DFT results

| Formula | Symmetry | Theory | Result |
|---|---|---|---|
| YIrH5 | Immm, no. 71 | DFT-r2SCAN | ⟨V_Bader⟩(Y) 13.8 Å3; ⟨V_Bader⟩(Ir) 19.3 Å3; ⟨V_Bader⟩(H) 5.6 Å3 |
| La2Pt3AlSn4 | P-4m2, no. 115 | DFT-r2SCAN | ⟨V_Bader⟩(La) 23.1 Å3; ⟨V_Bader⟩(Pt) 26.5 Å3; ⟨V_Bader⟩(Al) 12.7 Å3; ⟨V_Bader⟩(Sn) 22.5 Å3 |
| ScAuZn2 | F-43m | DFT-r2SCAN | ⟨V_Bader⟩(Sc) 10.7 Å3; ⟨V_Bader⟩(Au) 24.4 Å3; ⟨V_Bader⟩(Zn) 15.5 Å3 |
| CsGdCdTe3 | Cmcm, no. 63 | r2SCAN+rVV10 | ⟨V_Bader⟩(Cs) 39.4 Å3; ⟨V_Bader⟩(Gd) 18.9 Å3; ⟨V_Bader⟩(Cd) 22.3 Å3; ⟨V_Bader⟩(Te) 47.7 Å3 |
| LaMg2PtIn | I4mm, no. 107 | DFT-r2SCAN | ⟨V_Bader⟩(La) 23.8 Å3; ⟨V_Bader⟩(Mg) 7.9 Å3; ⟨V_Bader⟩(Pt) 39.2 Å3; ⟨V_Bader⟩(In) 41.0 Å3 |
| ZrRhAs | F-43m, no. 216 | DFT-r2SCAN | ⟨V_Bader⟩(Zr) 14.1 Å3; ⟨V_Bader⟩(Rh) 19.8 Å3; ⟨V_Bader⟩(As) 22.0 Å3 |
| strontium dichromate (SrCr2O7) | P42/nmc, no. 137 | DFT-r2SCAN | ⟨V_Bader⟩(Sr) 17.0 Å3; ⟨V_Bader⟩(Cr) 7.2 Å3; ⟨V_Bader⟩(O) 16.8 Å3 |
| LaPt4Bi | F-43m, no. 216 | DFT-r2SCAN | ⟨V_Bader⟩(La) 18.9 Å3; ⟨V_Bader⟩(Pt) 19.1 Å3; ⟨V_Bader⟩(Bi) 22.0 Å3 |
| FrYHgSe3 | Cmcm, no. 63 | r2SCAN+rVV10 | ⟨V_Bader⟩(Fr) 41.6 Å3; ⟨V_Bader⟩(Y) 15.3 Å3; ⟨V_Bader⟩(Hg) 24.1 Å3; ⟨V_Bader⟩(Se) 36.2 Å3 |
| Sr2RhCu3Ge4 | P-4m2, no. 115 | DFT-r2SCAN | ⟨V_Bader⟩(Sr) 17.8 Å3; ⟨V_Bader⟩(Rh) 20.8 Å3; ⟨V_Bader⟩(Cu) 15.9 Å3; ⟨V_Bader⟩(Ge) 20.4 Å3 |
| Mg6GaGe2 | Immm, no. 71 | DFT-r2SCAN | ⟨V_Bader⟩(Mg) 7.7 Å3; ⟨V_Bader⟩(Ga) 51.1 Å3; ⟨V_Bader⟩(Ge) 49.7 Å3 |
| Li2EuGeSe2S2 | C2, no. 5 | DFT-r2SCAN | ⟨V_Bader⟩(Li) 3.9 Å3; ⟨V_Bader⟩(Eu) 21.4 Å3; ⟨V_Bader⟩(Ge) 13.4 Å3; ⟨V_Bader⟩(Se) 35.4 Å3; ⟨V_Bader⟩(S) 32.1 Å3 |
| Rb6Br5 | C2/m, no. 12 | r2SCAN+rVV10 | ⟨V_Bader⟩(Rb) 33.3 Å3; ⟨V_Bader⟩(Br) 50.5 Å3 |
| WMoRh | I4mm, no. 107 | DFT-r2SCAN | ⟨V_Bader⟩(W) 15.4 Å3; ⟨V_Bader⟩(Mo) 14.5 Å3; ⟨V_Bader⟩(Rh) 15.3 Å3 |
| HgI2Cl | P1 | r2SCAN+rVV10 | ⟨V_Bader⟩(Hg) 25.3 Å3; ⟨V_Bader⟩(I) 42.9 Å3; ⟨V_Bader⟩(Cl) 32.4 Å3 |
| SrCaAg2 | P4/mmm | DFT-r2SCAN | ⟨V_Bader⟩(Sr) 21.7 Å3; ⟨V_Bader⟩(Ca) 15.1 Å3; ⟨V_Bader⟩(Ag) 36.2 Å3 |
| Ni9PdAl2 | P4/mmm, no. 123 | DFT-r2SCAN | ⟨V_Bader⟩(Ni) 12.3 Å3; ⟨V_Bader⟩(Pd) 14.4 Å3; ⟨V_Bader⟩(Al) 5.0 Å3 |
| RbTaS3 | P21/m, no. 11 | r2SCAN+rVV10 | ⟨V_Bader⟩(Rb) 27.1 Å3; ⟨V_Bader⟩(Ta) 13.4 Å3; ⟨V_Bader⟩(S) 31.2 Å3 |
| Rb3TaS4 | Pnma, no. 62 | r2SCAN+rVV10 | ⟨V_Bader⟩(Rb) 28.6 Å3; ⟨V_Bader⟩(Ta) 14.6 Å3; ⟨V_Bader⟩(S) 37.7 Å3 |
| Sr8Sb5Te | I-4, no. 82 | r2SCAN+rVV10 | ⟨V_Bader⟩(Sr) 21.4 Å3; ⟨V_Bader⟩(Sb) 53.8 Å3; ⟨V_Bader⟩(Te) 51.2 Å3 |
| (NH4)2MnF6 | P63mc, no. 186 | r2SCAN+U+rVV10 | ⟨V_Bader⟩(N) 13.2 Å3; ⟨V_Bader⟩(H) 2.3 Å3; ⟨V_Bader⟩(Mn) 6.1 Å3; ⟨V_Bader⟩(F) 13.8 Å3 |
| In2CrF4 | I4/mmm | r2SCAN+U | ⟨V_Bader⟩(In) 28.4 Å3; ⟨V_Bader⟩(Cr) 9.1 Å3; ⟨V_Bader⟩(F) 14.0 Å3 |
| CuAu3Ga2 | Pmmn, no. 59 | DFT-r2SCAN | ⟨V_Bader⟩(Cu) 12.2 Å3; ⟨V_Bader⟩(Au) 20.0 Å3; ⟨V_Bader⟩(Ga) 12.9 Å3 |
| KCeCuCl6 | C2/c, no. 15 | r2SCAN+rVV10 | ⟨V_Bader⟩(K) 21.7 Å3; ⟨V_Bader⟩(Ce) 19.1 Å3; ⟨V_Bader⟩(Cu) 11.4 Å3; ⟨V_Bader⟩(Cl) 33.6 Å3 |
| MoPd6Cu | P4/mmm, no. 123 | DFT-r2SCAN | ⟨V_Bader⟩(Mo) 13.2 Å3; ⟨V_Bader⟩(Pd) 15.2 Å3; ⟨V_Bader⟩(Cu) 11.7 Å3 |
| K4OI2 | I4/mmm, no. 139 | r2SCAN+rVV10 | ⟨V_Bader⟩(K) 22.2 Å3; ⟨V_Bader⟩(O) 20.8 Å3; ⟨V_Bader⟩(I) 61.7 Å3 |
| Sr3Pt7Al2 | R-3m, no. 166 | DFT-r2SCAN | ⟨V_Bader⟩(Sr) 17.3 Å3; ⟨V_Bader⟩(Pt) 23.9 Å3; ⟨V_Bader⟩(Al) 5.6 Å3 |
| Pd6AuBi2 | C2/m, no. 12 | DFT-r2SCAN | ⟨V_Bader⟩(Pd) 16.6 Å3; ⟨V_Bader⟩(Au) 19.1 Å3; ⟨V_Bader⟩(Bi) 19.1 Å3 |
| Cs2BO2(OH) | Pnma, no. 62 | DFT-r2SCAN | ⟨V_Bader⟩(Cs) 34.8 Å3; ⟨V_Bader⟩(H) 1.6 Å3; ⟨V_Bader⟩(B) 1.9 Å3; ⟨V_Bader⟩(O) 18.2 Å3 |
| Tl12O5Se | C2/m, no. 12 | r2SCAN+rVV10 | ⟨V_Bader⟩(Tl) 28.3 Å3; ⟨V_Bader⟩(O) 13.2 Å3; ⟨V_Bader⟩(Se) 28.1 Å3 |
| Sc5Al3 | I4/mmm, no. 139 | DFT-r2SCAN | ⟨V_Bader⟩(Sc) 14.7 Å3; ⟨V_Bader⟩(Al) 30.7 Å3 |
| Na3Ac2UTe6 | C2/m, no. 12 | r2SCAN+rVV10 | ⟨V_Bader⟩(Na) 10.5 Å3; ⟨V_Bader⟩(Ac) 27.2 Å3; ⟨V_Bader⟩(U) 25.0 Å3; ⟨V_Bader⟩(Te) 52.0 Å3 |